Formula & System & Theory & Remark & Band position (harmonic approximation) [cm^-1] \\
\hline
otherwise H-terminated Si(001)-2×1 & band of the symmetric C-H stretch of CH3 bonded to Si (one mode per cell) at the reacting site after the step SiH3CH3(g) → SiH2CH3* + H* (at the two atoms of one dimer (bare Ge and bare Ge)), 2.4 nm² cell & DFT-PBEsol & the product may have lower forms & 2954 \\